| Formula | Symmetry | Method | Result |
|---|---|---|---|
| V$_{3}$Cr$_{2}$Pd | P4/mmm | r2SCAN meta-GGA | number of electrons in occupied 3d states per V atom 3.9; centroid of the occupied V 3d PDOS (E$_{F}$ = 0) -1.80 eV; number of electrons in occupied 3d states per Cr atom 5.2; centroid of the occupied Cr 3d PDOS (E$_{F}$ = 0) -1.86 eV; number of electrons in occupied 4d states per Pd atom 9.2; centroid of the occupied Pd 4d PDOS (E$_{F}$ = 0) -4.09 eV |
| In2SeS2 | P-3m1 | r2SCAN+rVV10 | number of electrons in occupied 5s states per In atom 0.9; indium 5s band centre (filled states only, valence band top at zero) -5.70 eV; number of electrons in occupied 5p states per In atom 1.5; number of electrons in occupied 4p states per Se atom 4.6; selenium 4p band centre (filled states only, valence band top at zero) -2.08 eV; number of electrons in occupied 3p states per S atom 4.6 |
| Sc3CoGa5 | Amm2 | r2SCAN meta-GGA | number of electrons in occupied 4p states per Ga atom 2.4; centroid of the occupied Ga 4p PDOS (E$_{F}$ = 0) -3.15 eV |
| C$_{11}$H$_{14}$O$_{2}$S | P2$_{1}$ | r2SCAN+rVV10 | number of electrons in occupied 2p states per C atom 2.9; carbon 2p band centre (filled states only, valence band top at zero) -4.70 eV; number of electrons in occupied 1s states per H atom 0.7; hydrogen 1s band centre (filled states only, valence band top at zero) -5.27 eV; number of electrons in occupied 2p states per O atom 4.6; oxygen 2p band centre (filled states only, valence band top at zero) -3.04 eV |
| MgCr$_{2}$O$_{4}$ | Fd$\bar{3}$m | r2SCAN+U | number of electrons in occupied 3d states per Cr atom 4.1; chromium 3d band centre (filled states only, valence band top at zero) -2.19 eV; number of electrons in occupied 2p states per O atom 5.1; oxygen 2p band centre (filled states only, valence band top at zero) -3.62 eV |
| Co$_{2}$NiPt$_{9}$ | P4/mmm | r2SCAN meta-GGA | number of electrons in occupied 3d states per Co atom 7.5; centroid of the occupied Co 3d PDOS (E$_{F}$ = 0) -2.76 eV; number of electrons in occupied 3d states per Ni atom 8.7; centroid of the occupied Ni 3d PDOS (E$_{F}$ = 0) -1.83 eV; number of electrons in occupied 5d states per Pt atom 9.0; centroid of the occupied Pt 5d PDOS (E$_{F}$ = 0) -3.63 eV |
| Ba$_{2}$PbUO$_{6}$ | Fm$\bar{3}$m | r2SCAN meta-GGA | number of electrons in occupied 5p states per Ba atom 5.9; barium 5p band centre (filled states only, valence band top at zero) -13.25 eV; number of electrons in occupied 6s states per Pb atom 1.8; lead 6s band centre (filled states only, valence band top at zero) -5.73 eV; number of electrons in occupied 6p states per Pb atom 1.0; lead 6p band centre (filled states only, valence band top at zero) -4.09 eV |
| K$_{2}$Co(HPO$_{3}$)$_{2}$·2H$_{2}$O | C2/m | r2SCAN+U | number of electrons in occupied 3p states per P atom 1.4; phosphorus 3p band centre (filled states only, valence band top at zero) -5.76 eV; number of electrons in occupied 2p states per O atom 5.1; oxygen 2p band centre (filled states only, valence band top at zero) -3.56 eV |
| BaAgAuTe$_{2}$ | Cmme | r2SCAN+rVV10 | number of electrons in occupied 4d states per Ag atom 9.9; silver 4d band centre (filled states only, valence band top at zero) -4.08 eV; number of electrons in occupied 5p states per Ba atom 6.0; barium 5p band centre (filled states only, valence band top at zero) -13.86 eV; number of electrons in occupied 5d states per Au atom 9.8; gold 5d band centre (filled states only, valence band top at zero) -3.74 eV |
| FeZrCl$_{6}$ | C2/c | r2SCAN+U+rVV10 | number of electrons in occupied 3d states per Fe atom 6.2; iron 3d band centre (filled states only, valence band top at zero) -3.50 eV; number of electrons in occupied 4d states per Zr atom 2.4; number of electrons in occupied 3p states per Cl atom 5.4; chlorine 3p band centre (filled states only, valence band top at zero) -2.61 eV |
| NiPtZnAl | F$\bar{4}$3m | r2SCAN meta-GGA | number of electrons in occupied 3d states per Ni atom 9.0; centroid of the occupied Ni 3d PDOS (E$_{F}$ = 0) -1.85 eV; number of electrons in occupied 5d states per Pt atom 9.2; centroid of the occupied Pt 5d PDOS (E$_{F}$ = 0) -4.33 eV; number of electrons in occupied 3d states per Zn atom 10; centroid of the occupied Zn 3d PDOS (E$_{F}$ = 0) -7.75 eV |
| Rb$_{3}$Cr$_{2}$SnBr$_{9}$ | P$\bar{3}$m1 | r2SCAN+U+rVV10 | number of electrons in occupied 4p states per Rb atom 6.0; centroid of the occupied Rb 4p PDOS (E$_{F}$ = 0) -11.49 eV; number of electrons in occupied 3d states per Cr atom 4.7; centroid of the occupied Cr 3d PDOS (E$_{F}$ = 0) -2.31 eV; number of electrons in occupied 5s states per Sn atom 1.9; centroid of the occupied Sn 5s PDOS (E$_{F}$ = 0) -6.10 eV |
| C$_{12}$H$_{20}$Cl$_{2}$N$_{2}$OPt | P$\bar{1}$ | r2SCAN+rVV10 | number of electrons in occupied 2p states per C atom 2.9; carbon 2p band centre (filled states only, valence band top at zero) -5.15 eV; number of electrons in occupied 2p states per O atom 4.2; oxygen 2p band centre (filled states only, valence band top at zero) -4.72 eV; number of electrons in occupied 3p states per Cl atom 5.5; chlorine 3p band centre (filled states only, valence band top at zero) -2.32 eV |
| Y$_{7}$PBr$_{12}$ | R$\bar{3}$ | r2SCAN+rVV10 | number of electrons in occupied 4d states per Y atom 1.9; yttrium 4d band centre (filled states only, valence band top at zero) -3.34 eV; number of electrons in occupied 3p states per P atom 3.6; phosphorus 3p band centre (filled states only, valence band top at zero) -3.61 eV; number of electrons in occupied 4p states per Br atom 5.3; bromine 4p band centre (filled states only, valence band top at zero) -5.42 eV |
| Sc2PdPtGa4 | Amm2 | r2SCAN meta-GGA | number of electrons in occupied 3d states per Sc atom 1.8; centroid of the occupied Sc 3d PDOS (E$_{F}$ = 0) -2.04 eV; number of electrons in occupied 4d states per Pd atom 9.2; centroid of the occupied Pd 4d PDOS (E$_{F}$ = 0) -3.80 eV; number of electrons in occupied 5d states per Pt atom 8.9; centroid of the occupied Pt 5d PDOS (E$_{F}$ = 0) -3.94 eV |
| Ti2N2BrCl | Pmm2 | r2SCAN+rVV10 | number of electrons in occupied 3p states per Cl atom 5.4; chlorine 3p band centre (filled states only, valence band top at zero) -3.02 eV |
| Sr$_{2}$CuAu$_{3}$Sb$_{4}$ | P$\bar{4}$m2 | r2SCAN+rVV10 | number of electrons in occupied 5p states per Sb atom 3.9; centroid of the occupied Sb 5p PDOS (E$_{F}$ = 0) -3.54 eV |
| C$_{12}$H$_{8}$CoN$_{4}$ | C2/c | r2SCAN+rVV10 | number of electrons in occupied 1s states per H atom 0.7; hydrogen 1s band centre (filled states only, valence band top at zero) -6.80 eV |
| Zr2TiAu | Ama2 | r2SCAN meta-GGA | number of electrons in occupied 4d states per Zr atom 3.2; centroid of the occupied Zr 4d PDOS (E$_{F}$ = 0) -1.49 eV; number of electrons in occupied 3d states per Ti atom 2.8; centroid of the occupied Ti 3d PDOS (E$_{F}$ = 0) -1.01 eV; number of electrons in occupied 5d states per Au atom 9.4; centroid of the occupied Au 5d PDOS (E$_{F}$ = 0) -5.23 eV |
| Nb2Pt | P42/mnm | r2SCAN meta-GGA | number of electrons in occupied 4d states per Nb atom 4.2; centroid of the occupied Nb 4d PDOS (E$_{F}$ = 0) -2.29 eV; number of electrons in occupied 5d states per Pt atom 8.7; centroid of the occupied Pt 5d PDOS (E$_{F}$ = 0) -4.32 eV |
| Mg2Zr2GaAl | P-6m2 | r2SCAN meta-GGA | number of electrons in occupied 3p states per Al atom 2.9; centroid of the occupied Al 3p PDOS (E$_{F}$ = 0) -2.21 eV |
| AgBi$_{2}$S$_{3}$Cl | P2$_{1}$/m | r2SCAN meta-GGA | number of electrons in occupied 4d states per Ag atom 9.9; silver 4d band centre (filled states only, valence band top at zero) -3.07 eV; number of electrons in occupied 6s states per Bi atom 2.0; bismuth 6s band centre (filled states only, valence band top at zero) -10.29 eV; number of electrons in occupied 6p states per Bi atom 2.1; number of electrons in occupied 3p states per S atom 4.7 |
| Y2CuAgSn2 | Pm | r2SCAN meta-GGA | number of electrons in occupied 4d states per Y atom 2.1; centroid of the occupied Y 4d PDOS (E$_{F}$ = 0) -2.43 eV; number of electrons in occupied 3d states per Cu atom 9.7; centroid of the occupied Cu 3d PDOS (E$_{F}$ = 0) -3.56 eV; number of electrons in occupied 4d states per Ag atom 9.7; centroid of the occupied Ag 4d PDOS (E$_{F}$ = 0) -5.75 eV |
| Fe$_{2}$MnSn | I4mm | r2SCAN meta-GGA | number of electrons in occupied 3d states per Fe atom 6.8; centroid of the occupied Fe 3d PDOS (E$_{F}$ = 0) -2.78 eV; number of electrons in occupied 3d states per Mn atom 5.7; centroid of the occupied Mn 3d PDOS (E$_{F}$ = 0) -3.02 eV; number of electrons in occupied 5s states per Sn atom 1.4; centroid of the occupied Sn 5s PDOS (E$_{F}$ = 0) -8.78 eV |